DFT results

Cu2O (Pn-3m), +2.4% biaxial strain in the (001) plane
functional: AM05
remark: without LO-TO splitting
highest-frequency Γ mode without LO–TO splitting: 648 cm⁻¹
observed: unstrained Cu2O (Pn-3m): highest zone-centre phonon = 79 meV (Γ4- (Γ15-) mode)